Calculations on PuRhGa (P-62m, hexagonal) with r2SCAN yield a states at Fermi level with spin-orbit coupling of 1.12 per eV per atom.

Calculations on La2AuSi2 (C2/m) with r2SCAN yield a states at Fermi level with spin-orbit coupling of 0.49 per eV per atom.

Calculations on Pd3In2Sb2 (P21/c, monoclinic) with r2SCAN yield a states at Fermi level with spin-orbit coupling of 0.32 per eV per atom.

Calculations on Hf3MnCo8 (R3m, rhombohedral) with r2SCAN yield a states at Fermi level with spin-orbit coupling of 0.87 per eV per atom and a cohesive energy with spin-orbit coupling of 5.13 eV/atom.

With r2SCAN, we obtain for SrRh2SnSb (P4/nmm, tetragonal) a states at Fermi level with spin-orbit coupling of 0.53 per eV per atom.

With r2SCAN, we obtain for Ni2Pt3 (P-1, triclinic) a states at Fermi level with spin-orbit coupling of 0.90 per eV per atom and a cohesive energy with spin-orbit coupling of 4.99 eV/atom.

Calculations on Mg2Pt3Si (R-3m, rhombohedral) with r2SCAN yield a states at Fermi level with spin-orbit coupling of 0.18 per eV per atom and a cohesive energy with spin-orbit coupling of 4.77 eV/atom.

With r2SCAN, we obtain for Hf2ZnC (R-3m) a states at Fermi level with spin-orbit coupling of 0.44 per eV per atom and a cohesive energy with spin-orbit coupling of 5.93 eV/atom.

Calculations on Y5Te4Se (I4/mmm) with r2SCAN+rVV10 yield a states at Fermi level with spin-orbit coupling of 0.46 per eV per atom.

Calculations on La4AuZn3 (P4/mmm, tetragonal) with r2SCAN yield a states at Fermi level with spin-orbit coupling of 0.90 per eV per atom.

With r2SCAN, we obtain for TaRhGe (Pnma, orthorhombic) a states at Fermi level with spin-orbit coupling of 0.17 per eV per atom.

Calculations on HfCo2B2 (I4/mmm) with r2SCAN yield a states at Fermi level with spin-orbit coupling of 0.32 per eV per atom and a cohesive energy with spin-orbit coupling of 6.16 eV/atom.